Calculated properties

Ga₄PAs₂Sb (P-42m) | PET-OMAD-S (machine-learned potential) | shear modulus (Hill average): 37.38 GPa | Young's modulus (Hill average): 93.37 GPa | elastic constant C11: 96.52 GPa | elastic constant C12: 43.71 GPa | elastic constant C13: 45.47 GPa | elastic constant C33: 95.26 GPa
Y3BiO7 (Cmcm) | DFT-r2SCAN | lattice constant a: 7.518 Å | lattice constant b: 10.64 Å | lattice constant c: 7.605 Å | density: 6.418 g/cm³ | mean distance to the nearest neighbour: 2.160 Å | mean distance from Y to its 7 nearest neighbours: 2.376 Å
Ba₂AlBiO₆ (Fm-3m) | DFT-HSE06 | density: 7.594 g/cm³ | mean distance to the nearest neighbour: 2.151 Å | lattice constant a: 8.096 Å | mean distance from the Ba site to its 8 nearest neighbours: 2.863 Å
Ag₆N₂O₆SeS (R3) | PBE0+SOC | volume: 15.2 Å³/atom
NaCaLuH₆ (P-6) | r2SCAN+SOC | mean electron mass: 1.02 m_e
Ni₃SnN (Pm-3m), biaxially strained by +3% in the (111) plane | vdW-DF3-opt2 | lowest optical phonon at the zone centre (negative if imaginary): -75.06 cm⁻¹
LaIr₂B₂N (I4/mmm), -0.8% strain applied along the [001] axis | SevenNet-0 (machine-learned potential) | lowest optical phonon at the zone centre (negative if imaginary): 67.89 cm⁻¹
SrO₄Br₂ (Ccce) | r2SCAN+D3(BJ) (remark: without LO-TO splitting) | top optical phonon: 753 cm-1
In₂CuGa₃O₆ (C2/m), biaxially strained by -1.5% in the (001) plane | DFT-r2SCAN | density of states within about 0.4 eV of the Fermi level: 0.207 states/eV per atom | energy relative to the unstrained cell: 5.713 meV/atom | mean in-plane stress, positive in tension: -5.157 GPa
LaScRu (P4/nmm) | WC | density of states within about 0.2 eV of the Fermi level: 0.783 states/eV per atom
ordered TiGe₀.₅Si₁.₅ (Cm) | DFT-PBEsol | energy of formation: -0.45 eV/atom
CaCu₂SiAs (I4mm) | PET-OMat-S (machine-learned potential) (remark: without LO-TO splitting) | top optical phonon: 361 cm-1